AlAsGeSe (space group P3m1, #156) by PBEsol → hole mass (harmonic mean over directions) 0.343 m_e
CaP2O6 (space group C2/m) by HSE06 (remark: doubtful) → hole mass (harmonic mean over directions) 1.022 m_e
GaInNa2S4 (space group I-42m, #121) by r2SCAN → hole mass (harmonic mean over directions) 1.409 m_e
Ga2In2STeSe2 (space group Pm, #6) by HSE06+D3(BJ) → hole mass (harmonic mean over directions) 0.295 m_e, shear modulus (Hill average) 19.58 GPa, Young's modulus (Hill average) 48.39 GPa, highest zone-centre vibration of the computed cell 309.6 cm⁻¹, energy of mixing from In2Ga2SSe3 and In2Ga2STe3 in the Pm structure 8.600 meV/atom, Poisson's ratio (Hill average) 0.236
Pt3HgO6 (space group Cmmm) by PBEsol (remark: doubtful: the gap is so narrow that the bands may be inverted) → hole mass (harmonic mean over directions) 1.098 m_e
ZrCu2S3 (space group C2/m, #12) by r2SCAN (remark: doubtful) → hole mass (harmonic mean over directions) 1.078 m_e
SrHN (space group I4mm, #107) by PBEsol → hole mass (harmonic mean over directions) 0.804 m_e, shear modulus (Hill average) 25.05 GPa, Young's modulus (Hill average) 66.22 GPa, elastic constant C11 132.4 GPa, elastic constant C12 27.65 GPa
BiSrRb (space group P4/nmm, #129) by WC (remark: doubtful) → hole mass (harmonic mean over directions) 1.007 m_e
Zn3CaS2Se2 (space group R3m, #160) by r2SCAN → hole mass (harmonic mean over directions) 0.667 m_e
AlGa2AsSb2 (space group Imm2, #44) by r2SCAN → hole mass (harmonic mean over directions) 0.135 m_e
Ag2B2STe2Se (space group C2) by PBEsol → hole mass (harmonic mean over directions) 0.358 m_e
AlLuY2O6 (space group R-3, #148) by r2SCAN (remark: doubtful) → hole mass (harmonic mean over directions) 1.272 m_e